compound & space group & case & functional & remark & result \\
\hline
La3BiO7 & Cmcm & - & G0W0 from r2SCAN (with r2SCAN's spin-orbit coupling added) & - & calculated direct bandgap Eg,dir (G0W0 with SOC) 3.37 eV; calculated G₀W₀+SOC gap difference Eg(direct) − Eg(fundamental) 0.28 eV \\
Ba2PbO3 & P-1 & - & DFT-r2SCAN & - & density ρ 6.54 g/cm^3; ΔE vs. competing phases 42 meV/atom; energy of cohesion 4.84 eV per atom \\
ScRh3P & I4mm & (112) facet & the study of adsorption in HSE06 (starting from r2SCAN's structures) & on one of two sides that nearly tie & hybrid-DFT (HSE06) adsorption energy for *H -0.879 eV \\
LiBC & P63/mmc & - & HSE06+D3 & - & calculated band gap Eg 1.6 eV \\